Computed values

Compound	Space group	Case	Theory	Remark	Result
reaction Mo((CH3)3CN)2(N(CH3)2)2* → Mo(CH3C(CH2)(CH3)N)((CH3)3CN)(N(CH3)2)2* + H* on Mo(110) precovered with 1.7 N(CH3)2 per nm²	-	1.75 nm² cell	RPBE//rev-vdW-DF2	the reactant is unbound in this method, so this means little	activation barrier from the adsorbed reactant 0.64 eV
calcium- and tantalum-codoped wurtzite GaN, with 8.33% and 4.17% of cation sites occupied, respectively	-	stress-free, one quasi-random Ga42Ca4Ta2N48 cell, single domain	HSE06	not checked against measurements	elastic constant C11 312 GPa; elastic constant C12 127 GPa; elastic constant C13 107 GPa; elastic constant C33 314 GPa; elastic constant C44 86 GPa
amorphous SiO₂ surface with an OH density of 4.1 nm⁻²	-	reaction O-H* + InMe3 → O-InMe2* + CH4 (InMe3 = trimethylindium) at a full inhibitor layer of (dimethylamino)trimethylsilane (bound by SiMe3(NMe2) + H* → SiC3H9* + C2H7N; 2.8 per nm²), less one molecule per cell,, 1.45 nm² cell	r2SCAN+rVV10	one patch of a glass that a learned potential made; the slab has a lower form	reacting H-C distance at the transition state 1.52 Å; reacting In-O distance at the transition state (shorter of two) 2.41 Å; reacting In-O distance at the transition state (longer of two) 2.69 Å; reacting O-H distance at the transition state 1.13 Å; reacting In-C distance at the transition state 2.42 Å
gas-phase silylation Pt(MeCp)(CH3)3 + SiH4 → Pt(MeCp)(SiH3)(CH3)2 + CH4	-	-	PW6B95-D3(BJ) on a saddle from the learned potential OrbMol-v2	not checked against measurements; DFT didn't confirm this saddle	transition-state electronic energy relative to the separated reactants (singlet path) 130.1 kJ/mol
Ga1 P1	#216	As substituting for Ga at the (111) coherent twin boundary, a rotation twin, charge 0	r2SCAN (VASP)	-	Bader charge of As (on the site nearest the fault plane) 0.4 e; shortest As-P distance (on the site nearest the fault plane) 2.502 Å; displacement of As off its site (on the site nearest the fault plane) 0.00 Å; Bader charge of As (far from the fault) 0.4 e; shortest As-P distance (far from the fault) 2.506 Å; displacement of As off its site (far from the fault) 0.01 Å
gas-phase dissociative ionization e⁻ + InH2(SMe) → InH(SMe) + H⁺ + 2 e⁻	-	-	ωB97M-V//ωB97X-D3(BJ)	not checked against measurements	thermochemical threshold energy at 0 K 16.47 eV
In1 P1	#216	Ti_In at the (110) APB, after sliding sideways from the ideal structure, charge +1	PBEsol on r2SCAN geometries	not checked against measurements; the reference site may not be converged	segregation energy (on the site nearest the fault plane, negative if bound) 0.694 eV; segregation energy (on the lowest site near the fault, negative if bound) -0.011 eV
gaseous GeF2(OH)2	-	name: difluorodihydroxygermane	ωB97M-V//ωB97X-D3(BJ)	-	O 2p share of the orbital emptied by vertical ionization 95 %; root-mean-square radius of the orbital emptied by vertical ionization 1.7 Å
CO at the clean hexagonal La₂O₃(0001) surface	-	coverage 0.83 per nm², intact	RPBE-D3//r2SCAN+rVV10	-	adsorption energy (negative if bound) -0.20 eV
amorphous Ga-Zn oxide (Ga:Zn = 1:5)	-	O atom (bonded to 4 Zn; 3.51 Å from the defect) at an O vacancy (charge +2; the missing O was bonded to 1 Ga and 3 Zn; nearest metals Zn at 2.1 Å, Zn at 2.2 Å, Zn at 2.3 Å, Ga at 2.4 Å and Zn at 3.5 Å)	LAK on r2SCAN geometries	such values missed their lab check; a learned potential made the glass; includes a lasting rearrangement of the glass	quadrupole coupling C_Q of ¹⁷O -2.62 MHz
rutile-type TiO₂ with 1 Zr substituted for Ti per 8 formula units	-	(110) film at -2% biaxial strain, space group Imm2	PBEsol	not checked against measurements; for one orientation of the dopants	lowest zone-center optical phonon (24-atom cell, no LO-TO splitting) 54 cm-1; highest zone-center optical phonon (24-atom cell, no LO-TO splitting) 833 cm-1
wurtzite AlN doped with 41.7% Gd on the cation sites	-	stress-free, one quasi-random Al28Gd20N48 cell	r2SCAN+rVV10	-	longitudinal sound speed along c at open circuit 6.36 km/s
a-InGaZnO₄ at a low density of 4.75 g/cm³	-	In atom (neighbours O at 2.07, 2.08, 2.09, 2.26 and 2.49 Å; nearest metal Ga at 3.21 Å; 2.81 Å from the defect) at interstitial H (charge +1; as a hydroxyl; nearest metals In at 2.7 Å, In at 2.8 Å, Zn at 2.9 Å, In at 3.2 Å and In at 3.6 Å)	r2SCAN	such values missed their lab check, which had only other elements; a learned potential made the glass; includes a lasting rearrangement of the glass	quadrupole coupling C_Q of ¹¹⁵In 301 MHz; field-gradient asymmetry η 0.72
glassy In₂O₃	-	O atom (bonded to 3 In at 2.01 to 2.09 Å), defect-free, quenched sample 3	r2SCAN with semicore states	such values missed their lab check; a learned potential made the glass	quadrupole coupling C_Q of ¹⁷O 4.77 MHz
amorphous ZrSiO₄ with one added Cu atom	-	charge +1, mean over cells	r2SCAN	a learned potential made the glass	Bader charge of Cu (at the transition state of migration) 0.74 e; net spin moment (at the transition state of migration) 0 μB; distance from Cu to its nearest atom (at the transition state of migration) 1.94 Å; strain energy of the glass (at the transition state of migration) 0.81 eV
surface reaction CHCHO* + O* ⟶ CHCO* + OH* on the W(110) slab	-	-	harmonic transition-state theory on rev-vdW-DF2	this method missed its lab check on barriers	log10 of the forward rate constant in s⁻¹ (200 °C, per site at unit coverages) -7.8; log10 of the forward rate constant in s⁻¹ (300 °C, per site at unit coverages) -4.1; log10 of the forward rate constant in s⁻¹ (400 °C, per site at unit coverages) -1.6; log10 of the backward rate constant in s⁻¹ (300 °C, per site at unit coverages) 1.7